First-principles data

compound; system; functional; remark; potential energy (relative to the slab at rest and the projectile far away) [eV]
monolayer WS2; one impact of a neutral 25 eV Ar atom, 0 K slab, normal-incidence trajectory whose line lies 1.08 Å from S at the top and 1.12 Å from W 1.6 Å under the top, taken at the projectile's force maximum; PBEsol on r²SCAN geometries; "not checked against measurements; one trajectory, not a mean"; 9.97
bare Al(100); one impact of a neutral 50 eV Ar atom, incident along the normal, aimed at a point 0.1 Å from the highest Al atom, on a line that passes 0.10 Å from Al at the top and 1.90 Å from Al 2.1 Å below the top, slab at 0 K, at the moment of the greatest force on the projectile; r2SCAN meta-GGA; "not checked against measurements; one trajectory, not a mean"; 20.99
Mo(110), with half a layer of O in threefold hollows (2×1); one impact of a neutral 35 eV Ar atom, incident along the normal, aimed at a point 0.1 Å from the middle of the widest gap between the top atoms, on a line that passes 1.57 Å from Mo 0.1 Å below the top and 1.60 Å from Mo 0.1 Å below the top, slab at 0 K, at the moment of the greatest force on the projectile; r2SCAN meta-GGA; "not checked against measurements; one trajectory, not a mean"; 18.69
β-Si3N4(0001) with 6.0 NH2 and 6.0 NH per nm², after adding 2.7 HCl per nm²; one impact of a neutral 25 eV Ar atom, incident along the normal, aimed at a point 0.1 Å from the highest Si atom, on a line that passes 1.66 Å from H 4.3 Å above the top and 1.73 Å from N 3.3 Å above the top, slab at 0 K, at the moment of the greatest force on the projectile; RPBE on r²SCAN geometries; "not checked against measurements; one trajectory, not a mean"; 8.78
pristine TiN(100); one impact of a neutral 50 eV Ar atom, incident at 30° from the normal, on a line that passes 0.06 Å from N at the top and 1.98 Å from Ti 0.2 Å below the top, slab at 0 K, at the moment of the greatest force on the projectile; PBEsol on r²SCAN geometries; "not checked against measurements; one trajectory, not a mean"; 17.25
hydroxylated (-111) surface of monoclinic HfO2, with 2.3 terminal and 2.3 bridging OH per nm², after 4.6 OH per nm² have been exchanged for F; one impact of a neutral 25 eV Ar atom, normal incidence, aimed 0.1 Å from the highest Hf atom, on a line passing 1.88 Å from an F 0.6 Å above the top and 0.10 Å from an Hf 0.4 Å below the top, slab at 0 K, at the moment of greatest force on the projectile; HSE06 on r²SCAN geometries; "not checked against measurements; one trajectory, not a mean"; 20.69
amorphous SiO2 with free OH at a surface density of 1.4 groups/nm²; one impact of a neutral 25 eV Ne atom, normal incidence, impact line 0.34 Å from an O atom 0.6 Å below the top and 1.46 Å from a Si atom 1.2 Å below the top, slab at 0 K, at peak force on the projectile; PBEsol on r²SCAN geometries; "not checked against measurements; one trajectory, not a mean; a learned potential made the glass"; 11.00
initially bare W(110) after adding 14.2 F per nm²; one impact of a neutral 15 eV Ar atom, normal incidence (polar angle 0°), impact parameter 0.1 Å to the highest atom (F), 0.08 Å to F 1.6 Å above the top and 1.37 Å to W at the top, slab temperature 0 K, at the force maximum on the projectile; PBEsol on r²SCAN geometries; "not checked against measurements; one trajectory, not a mean"; 6.07
clean (111)-oriented copper surface; one impact of a neutral 25 eV Cl atom, incident perpendicular to a 0 K slab, targeted 0.1 Å from the uppermost Cu atom, undeflected path passing 0.10 Å from a top Cu atom and 1.36 Å from one 2.1 Å below the top, at the instant of peak force on the projectile; r²SCAN+rVV10 on r²SCAN geometries; "not checked against measurements; one trajectory, not a mean"; 15.61
pristine MgO(100); one impact of a neutral 25 eV Ar atom, incident along the normal, on a line that passes 1.09 Å from O at the top and 1.11 Å from Mg at the top, slab at 0 K, at the moment of the greatest force on the projectile; PBEsol on r²SCAN geometries; "not checked against measurements; one trajectory, not a mean"; 10.84
(100)-oriented Si slab with a 2×1 reconstruction and every dimer atom singly terminated by F; one impact of a neutral 50 eV Ar atom, incident at 75° from the normal, on a line that passes 1.24 Å from F 1.5 Å above the top and 0.74 Å from F 1.5 Å above the top, slab at 0 K, at the moment of the greatest force on the projectile; r²SCAN+rVV10 on r²SCAN geometries; "not checked against measurements; one trajectory, not a mean"; 5.91
bare Si0.5Ge0.5(100), with buckled dimers (p(2×2)); one impact of a neutral 35 eV Ar atom, incident along the normal, on a line that passes 0.80 Å from Ge at the top and 1.81 Å from Ge 1.5 Å below the top, slab at 0 K, at the moment of the greatest force on the projectile; r2SCAN meta-GGA; "not checked against measurements; one trajectory, not a mean"; 15.63